According to EAM (force field), a (11-20) slab of rhombohedral Co₂AgCu (space group R3m, no. 160) (5.2 Å slab) has a specific surface energy of 1.56 J m⁻². At the r²SCAN+rVV10 level, a (100) slab of orthorhombic Ni₃Al₂ (space group Fdd2, no. 43) (6.3 Å slab) (remark: doubtful: the cells may differ in a second way, such as a distortion that only some of them made, so their differences needn't come from the stated change) shows a specific surface energy of 2.29 J m⁻². At the r²SCAN+SOC level, a (101) slab of tetragonal YCu₄Zn₂ (space group I4/mmm, no. 139) (11.6 Å slab) (remark: doubtful: it includes the strain energy of another functional's geometry) shows a specific surface energy of 1.59 J m⁻². According to GGA-PBEsol, a (010) slab of orthorhombic RhAsS (space group Pmn2₁, no. 31) (9.4 Å slab) has a specific surface energy of 1.95 J m⁻². According to HSE, a (110) slab of tetragonal Co₂ZnAl₃ (space group P4/mmm, no. 123) (6.1 Å slab) (remark: doubtful: it includes the strain energy of another functional's geometry) has a specific surface energy of 1.30 J m⁻². At the r²SCAN+rVV10 level, the (110) surface of Ti3Co5Al2 (space group P4/mmm) (8.2 Å film) (remark: doubtful: it includes the strain energy of another functional's geometry) shows a specific surface energy of 2.53 J m⁻². At the r²SCAN level, a (11-20) slab of hexagonal Y₄SnC₂Bi (space group P-6m2, no. 187) (9.0 Å slab) shows a specific surface energy of 1.21 J m⁻². At the HSEsol level, a (10-10) slab of rhombohedral Sc₄Rh₂NiGa (space group R-3m, no. 166) (6.5 Å slab) (remark: doubtful: it includes the strain energy of another functional's geometry) shows a specific surface energy of 1.73 J m⁻².